r2SCAN gives Ti2Ni3Si in P63/mmc a volumetric mass density of 6.71 g cm⁻³, a formation energy with respect to competing phases of 19 meV per atom, a crystal binding energy relative to isolated atoms of 5.30 eV per atom and a total density of states (TDOS) at EF of 0.86 per eV per atom.
r²SCAN+rVV10 with HSE06 band edges gives monolayer SnSe on Bi(01-12) (remark: this method failed a lab check: a barrier's change between two contacts, against spectra) a φBn of 0.806 eV and a φBp of 0.739 eV.
r²SCAN+rVV10 with HSE06 band edges gives tetragonal Bi2OS2 (001) covered by tetragonal BiOI (001) a hole barrier from BiOI into Bi2OS2 of -1.54 eV and an electron barrier from Bi2OS2 into BiOI of -0.464 eV.
r2SCAN gives monoclinic B18OsRe5ScTi14 in Pm, No. 6 a K0 of 253 GPa.
r²SCAN+rVV10 with HSE06 band edges gives tetragonal AlInP2 (100) [zincblende (110)] covered by cubic CuBr (110) a hole barrier from CuBr into AlInP2 of -0.230 eV and an electron barrier from AlInP2 into CuBr of -0.229 eV.
r²SCAN+rVV10 with HSE06 band edges gives cubic SiGe (110) covered by perovskite CaSnO3 (001), fit 2 a hole barrier from CaSnO3 into SiGe of -3.16 eV and an electron barrier from SiGe into CaSnO3 of 0.0386 eV.
r²SCAN+rVV10 with HSE06 band edges predicts that Fd-3m MgAl2O4(110) on R-3m RbNdO2(10-14) (remark: 4f levels left out) has a hole barrier from MgAl2O4 into RbNdO2 of -1.10 eV and an electron barrier from RbNdO2 into MgAl2O4 of 1.38 eV.
r2SCAN gives orthorhombic BiGaGe10O24 in Cmm2, No. 35 a K0 of 233 GPa.
r²SCAN with HSE06 band edges gives Ag on InAs(110) (remark: this method failed a lab check: a barrier's change between two contacts on one III–V crystal; this method failed a lab check: a barrier's change between two nitrides or other such compounds on Si or Ge) a φBn of -0.305 eV and a φBp of 0.555 eV.
r²SCAN+rVV10 with HSE06 band edges gives γ-AgI (100) covered by cubic KBr (100) a hole barrier from KBr into AgI of -1.64 eV and an electron barrier from AgI into KBr of 1.60 eV.
r²SCAN+rVV10 with HSE06 band edges gives cubic ZnS (110) covered by orthorhombic YFeO3 (100) a hole barrier from YFeO3 into ZnS of -1.33 eV and an electron barrier from ZnS into YFeO3 of -1.11 eV.
r²SCAN with hybrid band edges gives Ca2Sc2O5 on top of GaN (remark: a learned potential made the glass) a hole barrier from GaN into Ca2Sc2O5 of 1.00 eV.
r²SCAN+rVV10 with HSE06 band edges gives a hexagonal Ru (0001) contact to rhombohedral Al2O3 (0001), fit 3 (remark: this method failed a lab check: a barrier's change between two metals on one substrate) a φBn of 5.31 eV and a φBp of 2.88 eV.
r²SCAN+rVV10 with HSE06 band edges predicts that orthorhombic LaInO3 (100) covered by orthorhombic LaScO3 (100) has a hole barrier from LaScO3 into LaInO3 of -0.195 eV and an electron barrier from LaInO3 into LaScO3 of 1.29 eV.
r²SCAN+rVV10 predicts that Al (001) on LiF (110) (rock salt structure) (remark: this method failed a lab check: a work of adhesion's change between two substrates) has a work of separation of 0.410 J/m2, an adhesion work (no more than twice the surface energy of the metal) of 0.411 J/m2 and a contact angle of 131 deg.
r²SCAN+rVV10 with HSE06 band edges gives Al (001) on AlF3 (11−20) (rhombohedral trifluoride structure) a φBn of 1.20 eV.
r²SCAN+rVV10 predicts that P-3m1 MgCl2(0001) on P63/mmc LaSeF(10-12), fit 2 has a work of separation of 0.257 J/m2, a shortest distance across the interface of 2.91 Å and an interfacial dipole of -0.308 eV.
r²SCAN+rVV10 predicts that Pnma ScAlO3(100) on P4mm BaTiO3(110) has a work of separation of 1.66 J/m2 and a shortest distance across the interface of 1.88 Å.
r²SCAN+rVV10 with HSE06 band edges predicts that Fm-3m CaF2(111) on R-3m Sr3V2O8(0001), fit 2 has a hole barrier from CaF2 into Sr3V2O8 of -2.95 eV and an electron barrier from Sr3V2O8 into CaF2 of 1.31 eV.
r²SCAN+rVV10 gives Fm-3m KCl(100) on R-3m Ca2AsI(0001), fit 2 a work of separation of 0.115 J/m2, a shortest distance across the interface of 3.43 Å and an interfacial dipole of -0.0540 eV.
r²SCAN+rVV10 gives tetragonal TaO2 (100) grown on hexagonal BN (0001) (remark: this method failed a lab check: work of separation) a work of separation of 0.255 J/m2.
r²SCAN+rVV10 with HSE06 band edges predicts that rhombohedral TlErS2 (0001) covered by cubic NaCl (100) (remark: 4f levels left out) has a hole barrier from NaCl into TlErS2 of -3.57 eV and an electron barrier from TlErS2 into NaCl of 1.30 eV.
r²SCAN+rVV10 gives Fm-3m CdF2(110) on I-42d CaGeN2(110) a work of separation of 1.71 J/m2, a shortest distance across the interface of 1.91 Å and an interfacial dipole of 0.262 eV.
r²SCAN+rVV10 with HSE06 band edges gives a cubic V3Sn (100) contact to NaCl-type NaH (100) (remark: this method failed a lab check: a barrier's change between two metals on one substrate) a φBn of 1.94 eV and a φBp of 2.96 eV.
r²SCAN+rVV10 with HSE06 band edges predicts that Pmmn Cu3Al(100) on P-3m1 PtS2(0001) (remark: this method failed a lab check: a barrier's change between two metals on one substrate) has a φBn of 0.555 eV and a φBp of 0.645 eV.
r²SCAN+rVV10 predicts that hexagonal WN (0001) grown on antifluorite K2Te (111) (remark: this method failed a lab check: work of separation) has a work of separation of 0.796 J/m2.
r²SCAN+rVV10 with HSE06 band edges gives orthorhombic Zn2SnO4 (001) [spinel (100)] covered by rhombohedral KNdS2 (10-14) (remark: 4f levels left out) a hole barrier from KNdS2 into Zn2SnO4 of 1.53 eV and an electron barrier from Zn2SnO4 into KNdS2 of 1.79 eV.
r²SCAN+rVV10 predicts that monolayer MoSSe (S side down) in contact with NiSi2 (110) has an ideal work of separation (unrelaxed) of 0.378 J/m2, a vertical separation dz at the interface of 3.17 Å, a work function Φ of the contact of 5.03 eV and a ΔE_vac on adding the sheet of -0.688 eV.
r²SCAN+rVV10 with HSE06 band edges predicts that cubic ZrO2 (111) covered by rock-salt KF (100) has a hole barrier from KF into ZrO2 of -1.27 eV and an electron barrier from ZrO2 into KF of 2.14 eV.
r2SCAN gives rhombohedral Lu3O12Zr4 in R3, No. 146 (remark: the magnetic order is undecided) a net spin moment of 0.05 μB/atom.
r²SCAN+rVV10 predicts that cubic KBr (100) grown on tetragonal CdZnTe2 (100) [zincblende (110)] has a work of separation of 0.180 J/m2, a shortest distance across the interface of 2.90 Å and an interfacial dipole of -0.803 eV.
r²SCAN+rVV10 predicts that monolayer MoSe2 in contact with Cr (100) has an ideal work of separation (unrelaxed) of 1.91 J/m2, a vertical separation dz at the interface of 2.35 Å, a work function Φ of the contact of 4.16 eV and a ΔE_vac on adding the sheet of 0.265 eV.